DFT results

- rhombohedral Hf3NH2 (space group #166): DFT-PBEsol density 12.87 g/cm^3, energy relative to competing phases -1 meV atom⁻¹, electronic density of states at the Fermi level N(EF) 0.29 per eV per atom
- orthorhombic W2RhIr (space group #25): DFT-r2SCAN density 18.67 g/cm^3, energy relative to competing phases 24 meV atom⁻¹, cohesive energy Ec 7.35 eV atom⁻¹, electronic density of states at the Fermi level N(EF) 0.64 per eV per atom
- InAs (space group Pnnm): r²SCAN+rVV10 density 5.61 g/cm^3, cohesive energy Ec 3.14 eV atom⁻¹ [observed: InAs (F-43m): cohesive energy = 2.82 eV per atom (enthalpy of atomisation); InAs (cubic, F-43m): density = 5.67 g/cm³ (298 K)]
- rhombohedral MgFe2PdO6 (space group #146): r²SCAN+U density 5.44 g/cm^3, energy relative to competing phases 32 meV atom⁻¹
- YTiO3F (space group C2/m): DFT-r2SCAN density 4.16 g/cm^3, energy relative to competing phases 38 meV atom⁻¹, cohesive energy Ec 6.78 eV atom⁻¹
- rhombohedral Ti2CN (space group #166): DFT-r2SCAN density 5.16 g/cm^3, energy relative to competing phases 8 meV atom⁻¹, cohesive energy Ec 6.94 eV atom⁻¹, electronic density of states at the Fermi level N(EF) 0.33 per eV per atom
- monoclinic Bi2FeCrO6 (bismuth iron chromium oxide) (space group #4): DFT-r2SCAN density 8.60 g/cm^3, energy relative to competing phases 29 meV atom⁻¹, cohesive energy Ec 4.62 eV atom⁻¹
- monoclinic Sr3Mg3Mn2Pt4O18 (space group #12): DFT-r2SCAN density 6.14 g/cm^3, energy relative to competing phases 13 meV atom⁻¹, cohesive energy Ec 4.96 eV atom⁻¹